According to HSE06, orthorhombic HfZrTiGeO8 (P222, no. 16) (remark: doubtful: it includes the strain energy of another functional's geometry) has a mixing energy relative to HfZrTi2O8 and HfZrGe2O8 in the P422 structure of -13.84 meV atom⁻¹.